First-principles data

| compound | system | functional | shortest centre–ligand Ta–Cl bond distance [Å] | longest Ta(center)–Cl(ligand) distance [Å] | center-to-ligand Ta-O separation [Å] | minimum Cl-Ta-Cl angle [°] | max. bond angle Cl-Ta-Cl [°] | smallest angle subtended at tantalum by its chlorine and oxygen neighbours [°] |
|---|---|---|---|---|---|---|---|---|
| gaseous TaCl3(OiPr)2⁻ | doublet, anion of: trichlorodiisopropoxotantalum | ωB97X-D3(BJ) | 2.376 | 2.476 | 1.906 | 91 | 175 | 87 |